PBEsol on HSE06 geometries predicts that N incorporated on the O sublattice next to N incorporated on the O sublattice in α-aluminum(III) oxide (space group R-3c) (charge +2, spin 1, about C1 symmetry) has a total spin-up minus spin-down population of the Al atoms of 0.21 electrons, a total spin-up minus spin-down population of the N atoms of 1.50 electrons and a total spin-up minus spin-down population of the O atoms of 0.30 electrons.